Calculations on Ta2O5 in Cmmm with PBE (remark: doubtful: it includes the strain energy of another functional's geometry) yield a formation energy of -2.80 eV atom⁻¹. When Ta2O5 (phase not stated) is measured, the formation enthalpy is -488.8 kcal/mol (298 K, combustion calorimetry). Calculations on Ga4AlNAs4 in I-4m2 with SevenNet-l3i5 (machine-learned potential) yield a formation energy of -0.24 eV atom⁻¹. Calculations on TiNbRuCo in P4mm with r2SCAN (remark: doubtful: it includes the strain energy of another functional's geometry) yield a formation energy of -0.42 eV atom⁻¹. With rev-vdW-DF2, we obtain for PbGePAs in R3m a formation energy of 0.15 eV atom⁻¹.